Computed values

[LAK] FeNi2 (space group I4/mmm, no. 139): computed band-gap energy = 0.00 eV
[DFT-r2SCAN] ZrRuSi (space group P-62m, no. 189), at 12 GPa: computed band-gap energy = 0.00 eV; vs experiment: ZrRuSi (Fe2P type, P-62m) at ambient pressure: band gap 0 eV (a metal, no gap)
[HSEsol] YSc2InN4 (space group Pmm2): computed band-gap energy = 1.73 eV
[WC] ZnSiO3 (space group R32, no. 155): computed band-gap energy = 3.32 eV